{"compound": "W(110) without adsorbates", "system": "one impact of a neutral 25 eV F atom, incident along the normal, aimed at a point 0.1 Å from the highest W atom, on a line that passes 0.10 Å from W at the top and 1.48 Å from W 2.1 Å below the top, slab at 0 K, depths below the host's highest atom, negative above it", "method": "r2SCAN molecular dynamics", "remark": "the pseudopotentials make the closest collision's repulsion too high; one trajectory, not a mean", "instantaneous depth of the bombarding particle 0.5 fs into the trajectory [Å]": -3.11, "instantaneous depth of the bombarding particle 4.3 fs into the trajectory [Å]": -2.48, "instantaneous depth of the bombarding particle 8 fs into the trajectory [Å]": -1.85, "instantaneous depth of the bombarding particle 12.7 fs into the trajectory [Å]": -1.18, "instantaneous depth of the bombarding particle 13.4 fs into the trajectory [Å]": -1.17, "instantaneous depth of the bombarding particle 18.9 fs into the trajectory [Å]": -1.76}
{"compound": "Si(100)-(2×1) with Br-saturated dimers (1 Br on each dimer Si)", "system": "one impact of a neutral 50 eV Ar atom, incident at 75° from the normal, on a line that passes 1.68 Å from Br 2.1 Å above the top and 0.29 Å from Br 2.1 Å above the top, slab at 0 K, depths below the host's highest atom, negative above it", "method": "r2SCAN molecular dynamics", "remark": "one trajectory, not a mean", "instantaneous depth of the bombarding particle 25.9 fs into the trajectory [Å]": -4.53, "instantaneous depth of the bombarding particle 30.2 fs into the trajectory [Å]": -4.37, "instantaneous depth of the bombarding particle 55.7 fs into the trajectory [Å]": -3.87, "instantaneous depth of the bombarding particle 81.5 fs into the trajectory [Å]": -3.95, "instantaneous depth of the bombarding particle 84.2 fs into the trajectory [Å]": -4.01, "instantaneous depth of the bombarding particle 99.1 fs into the trajectory [Å]": -4.63}
{"compound": "Pt(111) without adsorbates", "system": "one impact of a neutral 6.8 eV Xe atom, incident at 30° from the normal, on a line that passes 0.39 Å from Pt at the top and 0.99 Å from Pt 2.3 Å below the top, slab at 0 K, depths below the host's highest atom, negative above it", "method": "r2SCAN molecular dynamics", "remark": "one trajectory, not a mean", "instantaneous depth of the bombarding particle 1.3 fs into the trajectory [Å]": -4.32, "instantaneous depth of the bombarding particle 24 fs into the trajectory [Å]": -3.69, "instantaneous depth of the bombarding particle 44.4 fs into the trajectory [Å]": -3.13, "instantaneous depth of the bombarding particle 65 fs into the trajectory [Å]": -2.57, "instantaneous depth of the bombarding particle 87 fs into the trajectory [Å]": -2.03, "instantaneous depth of the bombarding particle 97.5 fs into the trajectory [Å]": -1.87}
{"compound": "Cu(111) without adsorbates", "system": "one impact of a neutral 5 eV Cl atom, incident along the normal, aimed at a point 0.1 Å from the highest Cu atom, on a line that passes 0.10 Å from Cu at the top and 1.36 Å from Cu 2.1 Å below the top, slab at 0 K, depths below the host's highest atom, negative above it", "method": "r2SCAN molecular dynamics", "remark": "one trajectory, not a mean", "instantaneous depth of the bombarding particle 102.3 fs into the trajectory [Å]": -2.76, "instantaneous depth of the bombarding particle 142.5 fs into the trajectory [Å]": -2.83, "instantaneous depth of the bombarding particle 172.9 fs into the trajectory [Å]": -2.46, "instantaneous depth of the bombarding particle 198.4 fs into the trajectory [Å]": -1.96, "instantaneous depth of the bombarding particle 242.8 fs into the trajectory [Å]": -2.18, "instantaneous depth of the bombarding particle 283 fs into the trajectory [Å]": -2.06}